Computed values

optB88-vdW predicts that Cu<sub>2</sub>GaBSe<sub>4</sub> (No. 82) (remark: doubtful: it includes the strain energy of another functional's geometry) has a mixing enthalpy with respect to I-42d CuGaSe<sub>2</sub> and I-42d CuBSe<sub>2</sub> of 5.837 meV atom⁻¹.